DFT results

DFT-LDA run on Be3ZnTe2S2 (Cmm2, no. 35) (remark: doubtful: it includes the strain energy of another functional's geometry) finished: E_mix (ref. Be3ZnTe4 and Be3ZnS4, both P-43m) = 88.05 meV atom⁻¹